Calculated properties

ScCr₂As₂ (Pnma, orthorhombic) was studied in r²SCAN+rVV10, where its E_f equals -0.6 eV/atom. Within r²SCAN+rVV10, RbAgSnBi2 (P-3m1) is found to have an E_f of -0.2 eV/atom. Within r²SCAN, LiScZr₅S₈ (P3₁, trigonal) is found to have an E_f of -1.9 eV/atom. Zn2AuSbO6 (P21/c) was studied in r²SCAN+rVV10, where its E_f equals -1.3 eV/atom. La3Ag3Al2 (P-62m) was studied in r²SCAN, where its E_f equals -0.3 eV/atom. Within r²SCAN, Fe₆IrO₁₂ (R3̄, rhombohedral) is found to have an E_f of -1.4 eV/atom. Within r²SCAN+rVV10, TlInSiF6 (Fm-3m) is found to have an E_f of -2.8 eV/atom. MnO₃ (manganese(VI) oxide) (P2/c, monoclinic) was studied in PBEsol, where its E_f equals -1.1 eV/atom. Mg3NTe2 (P4/nmm) was studied in r²SCAN+rVV10, where its E_f equals -0.9 eV/atom. Within r²SCAN, MnFe₈ (I4/mmm, tetragonal) is found to have an E_f of 0.0 eV/atom. Within r²SCAN+rVV10, CeScCdH₇ (P1, triclinic) is found to have an E_f of -0.4 eV/atom. NbMn2C2 (R-3m) was studied in r²SCAN, where its E_f equals -0.2 eV/atom.